{"formula": "C14H10Br2Cu2N4", "sg": "P2_1/c, monoclinic", "xc": "r²SCAN+rVV10", "hole mass (at 11° from c) [m_e]": 7.2, "hole mass (at 11° from the normal to the bc plane) [m_e]": 38}
{"formula": "Ca2MgIr3", "sg": "P63/mmc", "xc": "r2SCAN meta-GGA", "mean Bader basin volume (Ca) [Å³]": 12.8, "mean Bader basin volume (Mg) [Å³]": 5.8, "mean Bader basin volume (Ir) [Å³]": 26.5}
{"formula": "TaTcS4", "sg": "Pm, monoclinic", "xc": "r²SCAN+rVV10", "electrons per atom (filled shells, Ta 5d)": 3.9, "electrons per atom (filled shells, Tc 4d)": 5.7, "band centre from the valence band top (filled shells, Tc 4d) [eV]": -3.49, "electrons per atom (filled shells, S 3p)": 4.3, "band centre from the valence band top (filled shells, S 3p) [eV]": -3.91}
{"formula": "K4Nb2OS10", "sg": "Pca21", "xc": "r²SCAN+rVV10", "energy of formation [eV per atom]": -1.2}